interstitial C at the Σ7 (321)[-111] symmetric tilt grain boundary in bcc W, boundary area 0.38 nm² per carbon atom, laterally clamped tension normal to the boundary at 0 K, bicrystal with 60 sites, least width 5.5 Å, boundary spacing 13 Å, clean bicrystal length as gauge length, tension counted positive
functional: RPBE
stress along the loading direction at 0% strain: -2.4 GPa
stress along the loading direction at 3% strain: 9.3 GPa
stress along the loading direction at 6% strain: 18.4 GPa
stress along the loading direction at 9% strain: 25.7 GPa

substitutionally Si-doped Σ5 (310)[001] symmetric tilt GB in fcc Cu, boundary area 0.20 nm² per silicon atom, laterally clamped tension normal to the boundary at 0 K, bicrystal with 40 sites, least width 3.6 Å, boundary spacing 12 Å, clean bicrystal length as gauge length, tension counted positive
functional: r2SCAN
stress along the loading direction at 0% strain: 0.1 GPa
stress along the loading direction at 3% strain: 5.6 GPa
stress along the loading direction at 6% strain: 10.2 GPa
stress along the loading direction at 9% strain: 13.7 GPa
stress along the loading direction at 12% strain: 15.0 GPa
stress along the loading direction at 12.75% strain: 14.4 GPa

the Σ9 (221)[1-10] symmetric tilt grain boundary in fcc Al, pulled along its normal at 0 K with the lateral lattice held, 80-site bicrystal 5.6 Å across at its narrowest with boundaries 14 Å apart, 450 eV cutoff, strain counted from the clean bicrystal's length, tension positive
functional: r2SCAN
stress along the loading direction at 18% strain: 9.3 GPa
stress along the loading direction at 19.5% strain: 9.4 GPa
stress along the loading direction at 20.25% strain: 7.3 GPa
stress along the loading direction at 21% strain: 7.5 GPa
stress along the loading direction at 24% strain: 7.9 GPa
stress along the loading direction at 27% strain: 8.1 GPa

Σ3 (111)[1-10] symmetric tilt grain boundary in fluorite NiSi2, tension along z (GB normal) at 0 K, εxx = εyy = 0, 30-site bicrystal, min. width 3.8 Å, inter-GB distance 16 Å, ENCUT = 450 eV, εzz referred to the pure bicrystal length, σzz > 0 for tension
functional: r2SCAN
stress along the loading direction at 0% strain: 0.1 GPa
stress along the loading direction at 3% strain: 7.3 GPa
stress along the loading direction at 6% strain: 12.3 GPa
stress along the loading direction at 9% strain: 14.3 GPa

a perfect crystal of C11b MoSi2, pulled normal to (112) at 0 K with the lateral lattice held and no shear, in its smallest cell, which allows no slip, tension positive
functional: RPBE
stress along the loading direction at 15.75% strain: 32.6 GPa
stress along the loading direction at 16.5% strain: 32.5 GPa
stress along the loading direction at 18% strain: 31.8 GPa
stress along the loading direction at 21% strain: 28.7 GPa
stress along the loading direction at 24% strain: 25.7 GPa

fcc gold Σ9 (221)[1-10] symmetric tilt grain boundary, tension along z (GB normal) at 0 K, εxx = εyy = 0, 76-site bicrystal, min. width 5.8 Å, inter-GB distance 13 Å, ENCUT = 450 eV, εzz referred to the pure bicrystal length, σzz > 0 for tension
functional: RPBE
remark: not fully relaxed
stress along the loading direction at 9.75% strain: 3.9 GPa
stress along the loading direction at 10.5% strain: 4.0 GPa
stress along the loading direction at 15% strain: 3.8 GPa
stress along the loading direction at 18% strain: 3.4 GPa